Calculated properties

DD-PBE0 on HSE06 geometries predicts that N-site Sb (SbN) in wurtzite AlN (space group No. 186) (charge -1, spin 1/2, about Cs symmetry, nucleus: N with 4 Al at 1.86 to 1.92 Å, 1.92 Å from the atom with the most spin, mean of 2 alike) has an isotropic ¹⁴N hyperfine coupling a of 36.9 MHz, an axial ¹⁴N hyperfine coupling b (A∥ = a + 2b) of 2.21 MHz, a quadrupole coupling eQVzz/h of ¹⁴N of -1.04 MHz and a net spin on the atom (in its Voronoi cell) of 0.057 electrons.

PBEsol on HSE06 geometries gives Cd on Si's site in beta-Si3N4 (space group P63/m) (charge 0, spin 1, about Cs symmetry, nucleus: N with 3 Si at 1.74 to 1.77 Å, 2.86 Å from the atom with the most spin, mean of 2 alike) an isotropic ¹⁴N hyperfine coupling a of 1.50 MHz, an axial ¹⁴N hyperfine coupling b (A∥ = a + 2b) of 2.18 MHz, a quadrupole coupling eQVzz/h of ¹⁴N of -1.45 MHz and a net spin on the atom (in its Voronoi cell) of 0.082 electrons.